First-principles data

1. TiSnPt2Se8 (space group P-1, triclinic), Cl on the Se site (Cl_{Se}) (site 4 of 4), 1 out of 16: optB88-vdW substitution energy E_sub -1.32 eV
2. Zr3FeN (space group Cmcm, orthorhombic), Ga on the Fe site (Ga_{Fe}), 1 out of 6: DFT (LDA) (remark: doubtful: it includes the strain energy of another functional's geometry) substitution energy E_sub -0.73 eV